First-principles data

reaction Ir(cod)(Cp)* → Ir(cod)* + (Cp)* on Ir(111) precovered with 5.6 NH per nm², 1.61 nm² cell, cod: 1,5-cyclooctadiene | RPBE//rev-vdW-DF2 (remark: the layer has a lower arrangement that the search missed; the search may have missed a lower arrangement of the layer; the saddle is mainly another motion than the bond's breaking; it binds differently on the clean surface; the clean surface's value is doubtful) | energy of the transition state less that on the clean surface, both relative to the gas 1.09 eV
elementary step *TiCl4 → *TiCl3 + *Cl on Si-terminated C54-TiSi2(111) in the presence of 3.7 preadsorbed N(CH3)2 per nm², supercell area of 1.36 nm² | rev-vdW-DF2 (remark: this method missed its lab check on clean surfaces' barriers; the surface itself rearranges; the layer rearranges into a higher form than its reference, and a lower one may exist; it binds differently on the clean surface) | energy of the transition state less that on the clean surface, both relative to the gas 1.10 eV
conversion of surface-bound H2O to surface-bound OH and one H adatom on Mo(110) with acac preadsorbed at an areal density of 2.3 nm⁻², 1.75 nm² cell, acac: acetylacetonate | r2SCAN+rVV10//rev-vdW-DF2 (remark: the same calculation in rev-vdW-DF2 missed its lab check on clean surfaces' barriers; the layer has a lower arrangement that the search missed; the barrier may be too high, as the path starts above the reactants' lowest state; the clean surface's cell may differ in width) | energy of the transition state less that on the clean surface, both relative to the gas 0.07 eV
reaction Ru(EtCp)(dmpd)* → Ru(CH3C(CH)CHC(CH2)CH3)(EtCp)* + H* on Ru(0001) precovered with 7.5 CO per nm², 1.59 nm² cell, dmpd: 2,4-dimethylpentadienyl | RPBE//rev-vdW-DF2 | energy of the transition state less that on the clean surface, both relative to the gas 1.07 eV